First-principles data

r²SCAN with HSE06 band edges gives ordered MgSe0.5S0.5 [#166] a p-type pinning energy E_pin(p) − E_VBM of -0.11 eV and an n-type doping limit below the CBM of -0.05 eV.
r²SCAN+rVV10 with HSE06 band edges predicts that In2AlSb3 [I-4m2] has a p-type pinning energy E_pin(p) − E_VBM of -0.70 eV and an n-type doping limit below the CBM of -0.30 eV.
r²SCAN with HSE06 band edges gives CuGaOS [P21/c] a p-type pinning energy E_pin(p) − E_VBM of -0.38 eV and an n-type doping limit below the CBM of 0.49 eV.
r²SCAN with HSE06 band edges predicts that Sr2Sn [Pnma] has a p-type pinning energy E_pin(p) − E_VBM of -0.52 eV.
r²SCAN with HSE06 band edges gives Sr3ZnPdO6 [#167] a p-type pinning energy E_pin(p) − E_VBM of 0.55 eV and an n-type doping limit below the CBM of 1.04 eV.
r²SCAN+rVV10 with HSE06 band edges gives chromium(VI) oxide (CrO3) [#40] (remark: only lower bounds) a p-type pinning energy E_pin(p) − E_VBM of 1.00 eV and an n-type doping limit below the CBM of -0.23 eV.
r²SCAN with HSE06 band edges gives MgHgO2 [R-3m] (remark: only lower bounds) a p-type pinning energy E_pin(p) − E_VBM of -0.07 eV and an n-type doping limit below the CBM of -0.50 eV.
r²SCAN with HSE06 band edges gives Mg3WN4 [#31] (remark: only lower bounds) a p-type pinning energy E_pin(p) − E_VBM of 0.74 eV and an n-type doping limit below the CBM of 0.14 eV.
r²SCAN with HSE06 band edges predicts that silver pyrotungstate (Ag2W2O7) [#2] has a p-type pinning energy E_pin(p) − E_VBM of 0.52 eV and an n-type doping limit below the CBM of 0.80 eV.
r²SCAN with HSE06 band edges gives Ag2MgSiSe3S [Cm] a p-type pinning energy E_pin(p) − E_VBM of 0.14 eV and an n-type doping limit below the CBM of 0.87 eV.
r²SCAN with HSE06 band edges gives Y4C7 [#14] a p-type pinning energy E_pin(p) − E_VBM of 0.26 eV and an n-type doping limit below the CBM of -0.68 eV.
r²SCAN with HSE06 band edges gives AgCuCdSiS4 [#82] (remark: only lower bounds) a p-type pinning energy E_pin(p) − E_VBM of 0.49 eV and an n-type doping limit below the CBM of 0.93 eV.